| crystal | space group | theory | remark | highest optical phonon frequency at Γ [cm⁻¹] |
|---|---|---|---|---|
| rhombohedral CuLi3Cl4 | R3m | PBEsol | without LO-TO splitting | 413 |
| orthorhombic HfPTe | Immm | PBEsol | without LO-TO splitting | 411 |